{"formula": "TmCr₄Al₈", "sg": "I4/mmm", "xc": "r²SCAN", "remark": "4f levels left out", "calculated band gap [eV]": 0.00}
{"formula": "Cu₂Ga₂SeS₃", "sg": "C2", "case": "temperature: 900, bands: hse06, carriers: holes, doping: 19", "xc": "phonons at Γ and the response to a field (r2SCAN)", "static permittivity, as AMSET was given it": 10.2, "polar phonon's effective energy [meV]": 38}
{"formula": "Ti2NbZn", "sg": "I4/mmm", "xc": "r2SCAN+rVV10", "remark": "the magnetic order is undecided", "largest atomic moment [μB]": 0.30, "magnetisation [T]": 0.00, "size of the spin polarisation at Fermi level [%]": 0.00, "lead of parallel spins over the best other order [meV per magnetic atom]": 0.0}
{"formula": "CaAg₁₀Zn₂", "sg": "C2/m", "case": "treated as non-magnetic", "xc": "r²SCAN", "volume [Å³/atom]": 18.2}
{"formula": "V₃Co₂₀B₆", "sg": "Fm3̄m", "xc": "r2SCAN+DMFT at 600 K with a fixed double counting, paramagnetic, with an assumed rate for phonons", "resistivity at 600 K by DMFT [μΩ cm]": 94}
{"formula": "MgZr3Pd12", "sg": "P4/mmm", "xc": "r²SCAN", "bulk modulus [GPa]": 171}
{"formula": "Ca2YAu3", "sg": "Cmcm", "xc": "r2SCAN+rVV10", "formation energy [eV/atom]": -0.85}
{"formula": "MgPt7", "sg": "Fm-3m", "xc": "isotropic Eliashberg theory in r2SCAN", "superconducting temperature by isotropic Eliashberg theory [K]": 0.6}